Calculated properties

At the LAK level, a sheet of rhombohedral MnBi2Te4 (space group R-3m) (2-layer stack) shows an ionization potential of 4.59 eV.
Experiment gives ZnS (phase not stated) an ionisation energy of 7.5 eV. According to LAK, the (10-10) surface of wurtzite ZnS (space group P63mc) (13.3 Å film) has an ionization potential of 6.40 eV.